{"compound": "cubic radium zinc iridium oxide Ra2ZnIrO6", "space_group": "Fm-3m, No. 225", "method": "DFT-r2SCAN", "Ir-site μ_spin magnitude (incl. SOC) [Bohr magnetons]": 1.04, "O-site μ_spin magnitude (incl. SOC) [Bohr magnetons]": 0.18}